Computed values

Q: What does rev-vdW-DF2 give for cyclo[CH$_{2}$CH$_{2}$CH$_{2}$CH$_{2}$CH$_{2}$]* → cyclo[CH$_{2}$CH$_{2}$CH$_{2}$CH$_{2}$CH]* + H* on Ru(10$\bar{1}$5)?
A: The d$_{TS}$(C-H), breaking bond is 1.42 Å, the ν$_{imag}$ of the transition state (magnitude, slab frozen) is 636 cm⁻¹, the q$_{ads}$(TS), net Bader charge is 0.00 e and the ΔZPE‡ (forward) is -0.16 eV.

Q: What does rev-vdW-DF2 give for *(CH$_{3}$)$_{3}$CN → *CH$_{3}$C(CH$_{2}$)(CH$_{3}$)N + *H on Mo(110) predosed with chlorine to 7.1 atoms nm⁻² (cell cross-section 1.12 nm^2) (remark: the layer rearranges into a higher form than its reference, and a lower one may exist)?
A: The d$_{TS}$(C-H), breaking bond is 1.65 Å, the ν$_{imag}$ of the transition state (magnitude, slab frozen) is 867 cm⁻¹, the q$_{ads}$(TS), net Bader charge is -1.14 e and the ΔZPE‡ (forward) is -0.17 eV.

Q: What does rev-vdW-DF2 give for CH$_{3}$NHCH$_{2}$* → CH$_{3}$NHCH* + H* on Cu(111)?
A: The d$_{TS}$(C-H), breaking bond is 1.58 Å, the ν$_{imag}$ of the transition state (magnitude, slab frozen) is 888 cm⁻¹, the q$_{ads}$(TS), net Bader charge is -0.20 e and the ΔZPE‡ (forward) is -0.18 eV.

Q: What does rev-vdW-DF2 give for the reaction Ir(C2H4)2(acac)* + O* → Ir(CH3C(O)CC(CH3)O)(C2H4)2* + OH* on Ir(211) (acac: acetylacetonate)?
A: The d$_{TS}$(C-H), breaking bond is 1.50 Å, the forming H-O bond distance at the TS is 1.14 Å, the ν$_{imag}$ of the transition state (magnitude, slab frozen) is 957 cm⁻¹, the q$_{ads}$(TS), net Bader charge is -0.62 e and the ΔZPE‡ (forward) is -0.11 eV.

Task: estimate the rev-vdW-DF2 result for the reaction CH3CH2CH2CH* → CH3CH2CH2C* + H* on Rh(111).
Answer: d$_{TS}$(C-H), breaking bond 1.41 Å, ν$_{imag}$ of the transition state (magnitude, slab frozen) 309 cm⁻¹, q$_{ads}$(TS), net Bader charge -0.17 e and ΔZPE‡ (forward) -0.07 eV

Q: What does rev-vdW-DF2 give for CH$_{2}$CH* → C$_{2}$H$_{2}$* + H* on Co(0001)?
A: The d$_{TS}$(C-H), breaking bond is 1.22 Å, the ν$_{imag}$ of the transition state (magnitude, slab frozen) is 165 cm⁻¹, the q$_{ads}$(TS), net Bader charge is -0.66 e and the ΔZPE‡ (forward) is -0.07 eV.

Q: What does rev-vdW-DF2 give for bond cleavage in CH$_{2}$C(CH)NH$_{2}$* yielding CH$_{2}$C(C)NH$_{2}$* and H* on the Mo/N-terminated (001) facet of β-phase Mo$_{2}$N (remark: the program warned about an electronic state)?
A: The d$_{TS}$(C-H), breaking bond is 1.61 Å, the ν$_{imag}$ of the transition state (magnitude, slab frozen) is 720 cm⁻¹, the q$_{ads}$(TS), net Bader charge is -1.07 e and the ΔZPE‡ (forward) is -0.10 eV.

Task: estimate the rev-vdW-DF2 result for the reaction NiCp(NO)* + O* → Ni(cyclo[CCHCHCHCH])(NO)* + OH* on Ni(111).
Answer: d$_{TS}$(C-H), breaking bond 1.52 Å, forming H-O bond distance at the TS 1.15 Å, ν$_{imag}$ of the transition state (magnitude, slab frozen) 1124 cm⁻¹, q$_{ads}$(TS), net Bader charge -1.31 e and ΔZPE‡ (forward) -0.18 eV

Task: estimate the rev-vdW-DF2 result for the dissociation of CHCHC* into CHCC* and H* on N-terminated ε-TaN(10$\bar{1}$1) (remark: a much lower path may exist).
Answer: d$_{TS}$(C-H), breaking bond 1.70 Å, ν$_{imag}$ of the transition state (magnitude, slab frozen) 609 cm⁻¹, q$_{ads}$(TS), net Bader charge -1.60 e and ΔZPE‡ (forward) -0.17 eV

Q: What does rev-vdW-DF2 give for the elementary step cyclo[C(CHCH)CHCHCHCH]* → cyclo[C(CCH)CHCHCHCH]* + H* on the Al/Co-terminated CoAl(110) surface?
A: The d$_{TS}$(C-H), breaking bond is 1.54 Å, the ν$_{imag}$ of the transition state (magnitude, slab frozen) is 840 cm⁻¹, the q$_{ads}$(TS), net Bader charge is -1.74 e and the ΔZPE‡ (forward) is -0.15 eV.

Task: estimate the rev-vdW-DF2 result for CH$_{3}$C* → CH$_{2}$C* + H* on N/Ti-terminated TiN(100) (remark: the saddle has no imaginary mode on a rigid slab).
Answer: d$_{TS}$(C-H), breaking bond 1.94 Å, q$_{ads}$(TS), net Bader charge -0.49 e and ΔZPE‡ (forward) -0.12 eV

Task: estimate the rev-vdW-DF2 result for the reaction CH2CHCHC* → CHCHCHC* + H* on Al/Ir-terminated IrAl(110).
Answer: d$_{TS}$(C-H), breaking bond 1.39 Å, ν$_{imag}$ of the transition state (magnitude, slab frozen) 704 cm⁻¹, q$_{ads}$(TS), net Bader charge -1.28 e and ΔZPE‡ (forward) -0.17 eV

Q: What does rev-vdW-DF2 give for H atom transfer from adsorbed CH$_{3}$ to the Si-terminated (112) surface of tetragonal WSi$_{2}$, leaving CH$_{2}$* (remark: the surface itself rearranges)?
A: The d$_{TS}$(C-H), breaking bond is 1.68 Å, the ν$_{imag}$ of the transition state (magnitude, slab frozen) is 820 cm⁻¹, the q$_{ads}$(TS), net Bader charge is -1.09 e and the ΔZPE‡ (forward) is -0.14 eV.